When the (111) surface of MnIr3 [Pm-3m] (6.5 Å film) is calculated with PBEsol+DMFT, the maximum PM-phase persistent d-shell moment is 3.635 μ_B and the maximum equal-time d-shell moment is 3.790 μ_B.
When La₃TiAlS₇ [#173] is calculated with PBEsol+DMFT, the maximum PM-phase persistent d-shell moment is 1.393 μ_B and the maximum equal-time d-shell moment is 1.875 μ_B.
When NbSn4S8Se2 [P-3m1] is calculated with PBEsol+DMFT, the maximum PM-phase persistent d-shell moment is 0.327 μ_B and the maximum equal-time d-shell moment is 1.700 μ_B.
We ran PBEsol+DMFT on a Be(Ru) center in FeSi-type RuGe (Be doping level: 25%) and found that its maximum PM-phase persistent d-shell moment is 0.067 μ_B and its maximum equal-time d-shell moment is 1.445 μ_B.